DFT results

[HSEsol] TcCd8Hg2MgS12 in P1: theoretical density = 5.13 g/cc, energy above the convex hull of competing phases = 117 meV per atom
[r²SCAN+rVV10] Au14GdNaSe16 in C2/m: theoretical density = 9.17 g/cc, energy above the convex hull of competing phases = 45 meV per atom, atomisation energy per atom = 3.43 eV/atom